Calculated properties

Au4Cu3Hg (space group #139), at the lattice parameters of Au4Cu3Zn
functional: DFT (PBEsol)
mean distance to the nearest neighbour: 2.641 Å
mean distance from the Hg site to its 12 nearest neighbours: 2.805 Å